With r2SCAN+rVV10 with HSE06 band edges, we obtain for a molybdenum-for-vanadium substitution (Mo_V) in V₂O₅ [C2/m] (remark: further charges may be stable) a (1+/0) CTL above the VBM of 2.53 eV and a (1+/0) CTL below the CBM of 0.61 eV.
Experimentally, CdO (Fm-3m) has a mean surface energy of 0.5 J/m² (rough surface enthalpy from heat of dissolution of powder, heat of solution calorimetry). Calculations on the CdO(311) surface [Fm3̄m] (terminated by half a plane of O, with Cd beneath) with r²SCAN yield a specific surface energy of 1.12 J m-2.
With PBE0, we obtain for the nitrogen-nitrogen pair (N_O–N_O) in MgO a (3+/2+) CTL above the VBM of 1.73 eV, a (2+/1-) CTL above the VBM of 2.69 eV and a (1-/2-) CTL above the VBM of 3.80 eV.
With HSE06, we obtain for the Cu₃Mn₂F₁₂·12H₂O(101) surface [P1̄] (FH₂O-terminated, with O beneath, from the bulk band edges) an E_vac − E_CBM of 4.61 eV.